Computed values

DD-PBE0 run on Cl_O defect in melt-quenched amorphous InGaZnO4 (quench rate: 3 K/ps), at an O site originally bonded to Zn at 2.02 Å, In at 2.07 Å, Zn at 2.10 Å, In at 2.12 Å (remark: a learned potential made the glass; not checked against measurements; one site in one model; includes a lasting rearrangement of the glass) finished: Fermi level, counted upwards from the conduction band minimum, at which the ion takes two electrons and parts into a neutral O vacancy and a distant ion (charge +1) = -0.02 eV